DFT results

Compound  Case  Theory  Remark  Result
F diffusion along the coincidence interface of Ir(111) with Ti-terminated TiN(111)  matched at 16:13 surface cells, rotated by 13.9°, TiN strained by 0.8% and 0.8%  DFT (r2SCAN)  this method missed its lab check; an idealized interface  energy of the substitutional F above the most stable state of F there 0.05 eV; energy of the interstitial F above the most stable state of F there 0.00 eV
F diffusion along the Σ9 (221)[1-10] STGB in bcc W  -  RPBE  the same calculation in r2SCAN missed its lab check  energy of the substitutional F above the most stable state of F there 0.00 eV